Calculated properties

isolated Ru adatom on Cu(111) whose top layer contains Zn at a fraction of 1/4 by r2SCAN+rVV10 (remark: not checked against measurements; the added element's arrangement is assumed) -> surface migration energy by the hopping mechanism, easiest direction 0.190 eV